Computed values

Calculations on Y2Pt4Zn3Ga (space group P-4m2, no. 115) with r2SCAN yield an absorption of a small sphere in water (400 to 700 nm) of 24 μm²/μm³ and an absorption of a small sphere in water (700 to 1350 nm) of 4.7 μm²/μm³.